LBO (space group #4), temperature: 300 by r2SCAN → lattice thermal conductivity in its best direction at 300 K by the Boltzmann equation in r2SCAN 6.69 W/(m K), mean lattice thermal conductivity with one isotope of each element at 300 K by the Boltzmann equation in r2SCAN 5.19 W/(m K), share of the heat-carrying phonons' scattering that is by four-phonon collisions at 300 K by the Boltzmann equation in r2SCAN 16.0 %, free path beyond which half of the heat is carried at 300 K by the Boltzmann equation in r2SCAN 19.7 nm, lattice thermal conductivity along a at 300 K by the Boltzmann equation in r2SCAN 6.28 W/(m K), lattice thermal conductivity along b at 300 K by the Boltzmann equation in r2SCAN 5.31 W/(m K); vs experimental value: LiB3O5 (Pna21): thermal conductivity 3.5 W/(m K) (single crystal)